Simulation summary

| compound | symmetry | system | theory | remark | result |
|---|---|---|---|---|---|
| a-In–Ga–Zn–O with cation ratio In:Ga:Zn = 3:2:1 | - | Zn atom (neighbours O at 1.87, 1.89 and 2.01 Å; nearest metal Zn at 3.18 Å; 2.47 Å from the defect) at an O vacancy (charge +2; the missing O was bonded to 1 In, 1 Ga and 2 Zn; nearest metals Ga at 2.3 Å, Zn at 2.3 Å, Zn at 2.5 Å, In at 2.6 Å and Zn at 3.1 Å) | HSE06 on r2SCAN geometries | such values missed their lab check; a learned potential made the glass | quadrupole coupling C_Q of ⁶⁷Zn 50.1 MHz; field-gradient asymmetry η 0.54 |
| baddeleyite-type hafnium oxide | - | Ba–Zr defect pair (Ba_Hf–Zr_Hf), charge -1, spin 1/2, about C1 symmetry, nucleus: Hf with 7 O at 2.00 to 2.74 Å, 2.74 Å from the atom with the most spin | r2SCAN on HSE06 geometries | this charge is never the stable one; the isotropic part lacks core polarization | isotropic ¹⁷⁷Hf hyperfine coupling a -14.7 MHz; axial ¹⁷⁷Hf hyperfine coupling b (A∥ = a + 2b) 0.29 MHz |
| O_i point defect near the interface of a-HfO2 on a-InGa3Zn2O8 | - | 1.1 Å into the amorphous InGa3Zn2O8 from interface 1, bonded to 1 Hf + 1 O at charge +2, bonded to 1 Ga + 1 Hf + 1 In at charge -2 | TASK | one site in one model; shallow levels aren't counted; includes a wider rearrangement of the stack | stable charge with the Fermi level at the VBM of amorphous InGa3Zn2O8 2 e; stable charge with the Fermi level at the CBM of amorphous InGa3Zn2O8 -2 e |
| niobium nitride (NbN) | P-6m2, no. 187 | fluorine trapped by the niobium vacancy, F next to 2 Nb and 4 N, including the vacancy's formation, F taken from F2 gas, removed Nb referred to the pure element | RPBE on rescaled r2SCAN geometries | not checked against measurements | solution energy (without zero-point energy) 1.44 eV; solution energy (with zero-point energy from r2SCAN) 1.50 eV |
| a single Sb adatom on Rh(110) | - | - | RPBE | not checked against measurements | adsorption energy from the free atom (negative if bound) -4.582 eV |
| unsupported 6-cation-layer (111) slab cleaved from ferroelectric o-Hf0.5Zr0.5O2 (Pca21) | - | polar axis c, Hf and Zr in alternate planes, with 1 × (OH⁻ added on the positive face and H⁺ added on the negative face), doped with 2 Y for Hf and 1 O vacancy per 45 Å² cell, dopants in the outermost cation layer at the polarization's negative face | r2SCAN+rVV10 | not checked against measurements; includes a lasting rearrangement of the host | solution energy (taking up bixbyite Y2O3 and giving off monoclinic HfO2) -0.500 eV per Y |
| gaseous V(OH)(OEt)3 | - | name: triethoxo(hydroxo)vanadium | binary-encounter-Bethe (BEB) theory on Hartree-Fock orbitals with an ωB97M-V threshold | not checked against measurements | electron-impact ionization rate coefficient (Maxwellian electrons, kT = 2 eV) 3.3e-16 m³/s; electron-impact ionization rate coefficient (Maxwellian electrons, kT = 3 eV) 2.9e-15 m³/s; electron-impact ionization rate coefficient (Maxwellian electrons, kT = 5 eV) 2.3e-14 m³/s; electron-impact ionization rate coefficient (Maxwellian electrons, kT = 10 eV) 1.4e-13 m³/s |
| bare (111)-oriented palladium surface | - | ordered monolayer of the carboxylic acid C5H10O2 (R-COOH → RCOO* + ½ H2, R = butyl) | BEEF-vdW on rev-vdW-DF2 geometries | this kind of calculation missed its lab check; r2SCAN+rVV10's magnetism here may be an artefact | packing density with the lowest energy per molecule (out of 3.81, 4.36 and 5.09) 4.36 molecules/nm² |
| W_Ti substitutional defect at the coherent heterointerface of C54 TiSi2(001) and α-quartz SiO2(0001) (O-terminated) | - | substituting on the most compressed Ti site, one solute atom per 0.59 nm², matched at 1:1 surface cells, rotated by 0.1°, SiO2 strained by -2.9% and -3.4%, with a the shortest axis and c the longest | r2SCAN | not checked against measurements; an idealized interface, with no sites tried inside the SiO2 | segregation energy from a substitutional site in bulk TiSi2 (negative if bound) 1.86 eV |
| diamond cubic silicon | - | Rh on a lattice site (Rh_Si), neutral, 1 unpaired electron | r2SCAN | rough, as its electronic state depends on the k-points | on-site force constant of Rh (softest direction) 13.5 eV/Å²; on-site force constant of Rh (intermediate direction) 13.5 eV/Å²; on-site force constant of Rh (stiffest direction) 16.4 eV/Å² |
| interstitial In in amorphous Ni50Zr50 | - | relaxed from the largest voids, mean over sites | r2SCAN | this method missed its lab check; a learned potential made the glass; single hops understate the barrier to diffusion | barrier of the easiest single hop 1.26 eV |
| uncoated RuAl(110) substrate | - | ordered monolayer of the amine C8H19N (R-NH2 → RNH2*, R = octyl), 3.99 molecules per nm², 1 per cell | rev-vdW-DF2 | this kind of calculation missed its lab check; r2SCAN+rVV10's magnetism here may be an artefact | monolayer thickness (from the uncoated surface's top atom to the molecules', not counting H) 8.9 Å |
| single Ir adatom at a B step (with a triangular microfacet) of fcc Co(111) | - | - | transition-state theory on r2SCAN+rVV10 with RPBE's prefactor | this method missed its lab check on barriers; the adatom is metastable, as it's lower once it enters or rearranges the surface | rate per path of descending the step by a hop (25 °C) 1.8e-09 s⁻¹; rate per path of descending the step by a hop (100 °C) 3e-05 s⁻¹; rate per path of descending the step by a hop (250 °C) 1.9 s⁻¹; rate per path of descending the step by a hop (400 °C) 890 s⁻¹ |
| wurtzite aluminum nitride | P63mc, no. 186 | substitutional Ni on the Al site (Ni_Al), charge -2, spin 1/2, about Cs symmetry, nucleus: N with 3 Al at 1.81 to 1.83 Å and 1 Ni at 2.07 Å, 2.07 Å from the atom with the most spin, mean of 2 alike | HSE06 | the sign means little, as η is near 1 | quadrupole coupling eQVzz/h of ¹⁴N 0.42 MHz; field-gradient asymmetry η 0.91 |
| diffusion of the pair of substitutional S and a vacancy on Ru sites along the coincidence interface of RuAl(110) with Si-terminated 3C-SiC(111) | - | matched at 13:20 surface cells, rotated by 16.1°, SiC strained by 0.8% and -1.3% | r2SCAN | this method missed its lab check; an idealized interface; the defect's lowest form includes an antisite, and might come apart; a path might leave an antisite behind | migration barrier in the easiest direction minus the bulk's 1.63 eV; migration barrier in the easiest direction minus the bulk's, plus the segregation energy 0.24 eV |
| bixbyite indium oxide | - | substitutional N on the O site (N_O), charge +3, 2 unpaired electrons, N relaxed off the site | HSE06 (partly with r2SCAN force constants) + T-matrix | not checked against measurements; the defect's scattering is probably a little low; a charged defect's resonance can depend on the cell's size; leaves out scattering by the defect's spin or reorientation; rough, as an atom is too loosely held to be harmonic | lowest resonant phonon-scattering frequency (sharp or broad, from the scattering phase shifts) 1.6 THz |